Calculated properties

the reaction RuO(chd)* → Ru(chd)* + O* on Ru(10-15), chd: 1,3-cyclohexadiene by optB88-vdW//rev-vdW-DF2 (remark: the same calculation in rev-vdW-DF2 missed its lab check) → forward barrier E_a,fwd, referenced to the adsorbed reactant 0.56 eV